Simulation summary

r2SCAN+rVV10 gives a shorted capacitor of tetragonal (P4mm) PbTiO3 (001) between Ni-ended NiAl(001) electrodes (17 cation planes thick, ending in TiO2, CsCl-type NiAl strained to fit the film, abrupt single-domain model) (remark: not checked against measurements) a min. principal electrode strain for lattice matching to the film (tensile > 0) of -4.0 % and a maximum in-plane principal strain applied to the electrode to match the film (positive for tension) of -4.0 %.